DFT results

Nb$_2$TeSe$_3$ [P3m1] by HSE06+D3(BJ) => formation energy per atom -0.86 eV atom⁻¹